DFT results

Compound, Space group, Case, Functional, Remark, Result
SnGeSe4, C2/c, "free-standing 2D crystal, 2 ML", HSE12, -, E_vac − E_VBM 6.50 eV
In3Hf5, P4/mmm, "(110)-oriented surface, slab thickness = 10.9 Å", r2SCAN meta-GGA, -, work function φ 3.98 eV
Sn4Au3AgLa2, P-4m2, "neutral gold-on-lanthanum antisite defect, 30-atom cell, chemical potentials of the pure elements", HSE06 hybrid DFT, doubtful: it includes the strain energy of another functional's geometry, E_f 4.07 eV
AlGd3O, C222, "lead on the aluminum site, sublattice concentration 1/6", DFT (PBEsol), -, unit cell dimension a 6.698 Å; lattice constant b 6.700 Å; lattice parameter c 4.733 Å; mean distance between the dopant and its 12 nearest neighbours 3.377 Å; volume change per atom 0.607 %